Simulation summary

Crystal & Symmetry & System & Method & Remark & Result \\
\hline
Ca5(BO3)3F & Cm & holes & HSE06 with spin–orbit coupling & - & highest power factor over relaxation time (300 K) 12 ×10¹⁰ W/(m K² s); highest power factor over relaxation time (600 K) 13 ×10¹⁰ W/(m K² s); highest power factor over relaxation time (900 K) 12 ×10¹⁰ W/(m K² s) \\
monoclinic Ag2GeF6 & P21/c, monoclinic & free carriers (electrons) & HSE06 with spin–orbit coupling & - & highest power factor over relaxation time (300 K) 3.0 ×10¹⁰ W/(m K² s); highest power factor over relaxation time (600 K) 8.3 ×10¹⁰ W/(m K² s); highest power factor over relaxation time (900 K) 15 ×10¹⁰ W/(m K² s) \\
orthorhombic La3AlS6 (lanthanum aluminum sulfide) & Cmc21, orthorhombic & free carriers (electrons) & HSE06 with spin–orbit coupling & - & highest power factor over relaxation time (300 K) 6.1 ×10¹⁰ W/(m K² s); highest power factor over relaxation time (600 K) 14 ×10¹⁰ W/(m K² s); highest power factor over relaxation time (900 K) 19 ×10¹⁰ W/(m K² s) \\
orthorhombic WO3 (tungsten oxide) & Pnma, orthorhombic & free carriers (electrons) & r2SCAN with spin–orbit coupling & The undoped crystal's own electrons and holes change the coefficient by 10 μV/K or more up to 10¹⁸ per cm³ at 900 K, and the second set's often at heavier doping and lower temperature too. Those values hang on the gap, and on giving electrons and holes the same relaxation time. r2SCAN usually makes a gap too narrow. HSE06 gives these bands a gap of 1.95 eV & highest power factor over relaxation time (300 K) 34 ×10¹⁰ W/(m K² s); highest power factor over relaxation time (600 K) 74 ×10¹⁰ W/(m K² s); highest power factor over relaxation time (900 K) 110 ×10¹⁰ W/(m K² s) \\
monoclinic RhV3O9 (rhodium vanadium oxide) & C2/c, monoclinic & hole carriers & r2SCAN with spin–orbit coupling & The undoped crystal's own electrons and holes change the coefficient by 10 μV/K or more up to 10¹⁹ per cm³ at 900 K, and the second set's often at heavier doping and lower temperature too. Those values, of which some even have their sign reversed, hang on the gap, and on giving electrons and holes the same relaxation time. r2SCAN usually makes a gap too narrow. HSE06 gives these bands a gap of 2.19 eV & highest power factor over relaxation time (300 K) 10 ×10¹⁰ W/(m K² s); highest power factor over relaxation time (600 K) 11 ×10¹⁰ W/(m K² s); highest power factor over relaxation time (900 K) 10 ×10¹⁰ W/(m K² s) \\
Ag3SF & R3 & holes & HSE06 with spin–orbit coupling & - & highest power factor over relaxation time (with a coefficient of at least 100 microvolt per K, 300 K) 18 ×10¹⁰ W/(m K² s) \\
cubic ZnIn2S4 & Fd-3m & holes & HSE06 with spin–orbit coupling & - & highest power factor over relaxation time (300 K) 39 ×10¹⁰ W/(m K² s); highest power factor over relaxation time (600 K) 56 ×10¹⁰ W/(m K² s); highest power factor over relaxation time (900 K) 66 ×10¹⁰ W/(m K² s) \\
monoclinic Ge3Te2Se & C2/m, monoclinic & hole carriers & HSE06 with spin–orbit coupling & - & highest power factor over relaxation time (300 K) 38 ×10¹⁰ W/(m K² s); highest power factor over relaxation time (600 K) 96 ×10¹⁰ W/(m K² s); highest power factor over relaxation time (900 K) 150 ×10¹⁰ W/(m K² s) \\
orthorhombic C3H4AgN3 & Pna21, orthorhombic & hole carriers & r2SCAN with spin–orbit coupling & - & highest power factor over relaxation time (300 K) 9.3 ×10¹⁰ W/(m K² s); highest power factor over relaxation time (600 K) 8.6 ×10¹⁰ W/(m K² s); highest power factor over relaxation time (900 K) 8.4 ×10¹⁰ W/(m K² s) \\
monoclinic SrBiGaO5 (strontium bismuth gallium oxide) & C2/c, monoclinic & free carriers (electrons) & r2SCAN with spin–orbit coupling & - & highest power factor over relaxation time (300 K) 2.5 ×10¹⁰ W/(m K² s); highest power factor over relaxation time (600 K) 6.7 ×10¹⁰ W/(m K² s); highest power factor over relaxation time (900 K) 12 ×10¹⁰ W/(m K² s) \\
GaSnO(BO3) & Pnma & electrons & HSE06 with spin–orbit coupling & - & highest power factor over relaxation time (300 K) 33 ×10¹⁰ W/(m K² s); highest power factor over relaxation time (600 K) 53 ×10¹⁰ W/(m K² s); highest power factor over relaxation time (900 K) 67 ×10¹⁰ W/(m K² s) \\
β-SnSe & Cmcm, orthorhombic & free carriers (electrons) & r2SCAN with spin–orbit coupling & The undoped crystal's own electrons and holes change the coefficient by 10 μV/K or more up to 10¹⁹ per cm³ at 600 K and up to 10¹⁹ at 900 K, and the second set's often at heavier doping and lower temperature too. Those values, of which some even have their sign reversed, hang on the gap, and on giving electrons and holes the same relaxation time. r2SCAN usually makes a gap too narrow. HSE06 gives these bands a gap of 0.45 eV & highest power factor over relaxation time (with a coefficient of at least 100 microvolt per K, 300 K) 6.0 ×10¹⁰ W/(m K² s); highest power factor over relaxation time (with a coefficient of at least 100 microvolt per K, 600 K) 19 ×10¹⁰ W/(m K² s); highest power factor over relaxation time (with a coefficient of at least 100 microvolt per K, 900 K) 90 ×10¹⁰ W/(m K² s) \\
tetragonal BaGe2P2 & P42mc, tetragonal & free carriers (electrons) & r2SCAN with spin–orbit coupling & The undoped crystal's own electrons and holes change the coefficient by 10 μV/K or more up to 10¹⁸ per cm³ at 900 K, and the second set's often at heavier doping and lower temperature too. Those values hang on the gap, and on giving electrons and holes the same relaxation time. r2SCAN usually makes a gap too narrow. HSE06 gives these bands a gap of 1.25 eV & highest power factor over relaxation time (300 K) 13 ×10¹⁰ W/(m K² s); highest power factor over relaxation time (600 K) 30 ×10¹⁰ W/(m K² s); highest power factor over relaxation time (900 K) 42 ×10¹⁰ W/(m K² s) \\
SrZn2N2 & P-3m1 & holes & HSE06 with spin–orbit coupling & - & highest power factor over relaxation time (300 K) 11 ×10¹⁰ W/(m K² s); highest power factor over relaxation time (600 K) 36 ×10¹⁰ W/(m K² s); highest power factor over relaxation time (900 K) 65 ×10¹⁰ W/(m K² s) \\
orthorhombic CdZnO2 (cadmium zinc oxide) & Pna21, orthorhombic & hole carriers & r2SCAN with spin–orbit coupling & The undoped crystal's own electrons and holes change the coefficient by 10 μV/K or more up to 10¹⁹ per cm³ at 600 K and up to 10²⁰ at 900 K, and the second set's often at heavier doping and lower temperature too. Those values, of which some even have their sign reversed, hang on the gap, and on giving electrons and holes the same relaxation time. r2SCAN usually makes a gap too narrow. HSE06 gives these bands a gap of 1.59 eV & highest power factor over relaxation time (with a coefficient of at least 100 microvolt per K, 300 K) 12 ×10¹⁰ W/(m K² s) \\
tetragonal BaO2 & - & hole carriers & r2SCAN with spin–orbit coupling & - & highest power factor over relaxation time (300 K) 25 ×10¹⁰ W/(m K² s); highest power factor over relaxation time (600 K) 65 ×10¹⁰ W/(m K² s); highest power factor over relaxation time (900 K) 92 ×10¹⁰ W/(m K² s) \\